DFT results

Q: What does DFT-r2SCAN give for La₂MnIr₄Ga₃ [P4̄m2, tetragonal]?
A: The bulk modulus is 140 GPa.

Q: What does r2SCAN+rVV10 give for Y₃InP [Pnma, orthorhombic]?
A: The magnetisation is 0.074 T and the spin polarisation at Fermi level is 7 %.